Computed values

Within DFT (r2SCAN), Ga8Ca3 (Immm, orthorhombic) (biaxially strained by +1% in the (001) plane) is found to have a volume per atom of 21.6 A^3/atom.
Within DFT-PBEsol, In3Al3N2As4 (P3m1) is found to have a volume per atom of 20.8 A^3/atom.